r2SCAN and r2SCAN+rVV10 run on W₃MoSe₄S₄ (space group P3m1, No. 156) (remark: signs depend on the cell's orientation) finished: r33^el = -0.13 pm/V, r22^el = 0.09 pm/V, r51^el = -0.02 pm/V, r13^el = -0.01 pm/V
r2SCAN run on Zr3Cu (space group P4/mmm) finished: root-mean-square displacement of zirconium along the c axis at 298 K = 0.085 Å, rms vibrational amplitude of zirconium in a direction perpendicular to c at 298 K = 0.081 Å, root-mean-square displacement of copper along the c axis at 298 K = 0.116 Å, rms vibrational amplitude of copper in a direction perpendicular to c at 298 K = 0.125 Å
r2SCAN+rVV10 run on Sr6N2Te3 (space group I4/mmm) finished: constant-volume specific heat capacity at 298 K = 0.275 J g⁻¹ K⁻¹
r2SCAN with spin–orbit coupling run on AgCuCdSiTe4 (space group I-4), holes (remark: The undoped crystal's own electrons and holes change the coefficient by 10 μV/K or more up to 10¹⁸ per cm³ at 600 K and up to 10¹⁹ at 900 K, and the second set's often at heavier doping and lower temperature too. Those values, of which some even have their sign reversed, hang on the gap, and on giving electrons and holes the same relaxation time. r2SCAN usually makes a gap too narrow. HSE06 gives these bands a gap of 0.96 eV) finished: max. power factor/τ (Seebeck magnitude ≥ 100 μV/K, T = 600 K) = 18 ×10¹⁰ W/(m K² s)